CH3OH* → CH2OH* + H* on EtCp-precovered Ru(10-15) (1.8 EtCp/nm²), simulation cell of 1.69 nm² in the surface plane; harmonic transition-state theory on r2SCAN+rVV10//rev-vdW-DF2 (remark: the same calculation in rev-vdW-DF2 missed its lab check on clean surfaces' barriers); log10(k1/s⁻¹), forward step, T = 200 °C 8.0; log10(k1/s⁻¹), forward step, T = 300 °C 8.8; log10(k1/s⁻¹), forward step, T = 400 °C 9.4; log₁₀(k_−1/s⁻¹), reverse step, per site with θ = 1 for each reacting adsorbate, T = 300 °C 2.7
reaction Ir(hfac)(CO)2* + O* → Ir(CF3C(O)CC(CF3)O)(CO)2* + OH* on Ir(211) precovered with 5.5 O per nm², 1.82 nm² cell, hfac: hexafluoroacetylacetonate; harmonic transition-state theory on rev-vdW-DF2 (remark: this method missed its lab check on clean surfaces' barriers; the layer rearranges into a higher form than its reference, and a lower one may exist; the search may have missed a lower arrangement of the layer; may be too fast, as any rise to the separated fragments isn't counted); log10 of the forward rate constant in s⁻¹ at 200 °C, per site at unit coverages 4.8; log10 of the forward rate constant in s⁻¹ at 300 °C, per site at unit coverages 6.3; log10 of the forward rate constant in s⁻¹ at 400 °C, per site at unit coverages 7.3